We ran r2SCAN on Ni₃Be₂Zn₂ (I4/mmm) (partner: GaN(10-10)) and found that its r2SCAN-calculated adhesion work W_adh at the interface with GaN(101̄0) is 1.52 J m-2, its W_adh/(2γ_film) on GaN(101̄0) calculated with r²SCAN is 0.73 and its γ_int with GaN(101̄0) (r²SCAN) is 1.38 J m-2.